First-principles data

According to r2SCAN meta-GGA, orthorhombic CdCu2SiS2Te2 [Fmm2, No. 42] (at 2 GPa) has a calculated band gap of 0.72 eV.
At the GW (G0W0@r²SCAN) level, monoclinic Al2SeS [P2/m, No. 10] shows a calculated band gap of 2.80 eV.
At the PET-OMat-S+D3(BJ) (machine-learned potential) level, trigonal Na2CaS2 [P-3m1, No. 164] (remark: without LO-TO splitting) shows an ω_max(Γ) of 259 cm⁻¹.
According to DFT (PBEsol), orthorhombic Hg4SiGe3 [Pmm2, No. 25] has a formation energy of 0.20 eV atom⁻¹.